According to LDA+SOC, CsInCuSe2 (space group Cmme) has a cell volume per atom of 28.1 Å³ per atom.
At the DFT (r2SCAN) level, Cs4Ca2Cl4IBr3 (space group Amm2) shows a cell volume per atom of 38.8 Å³ per atom.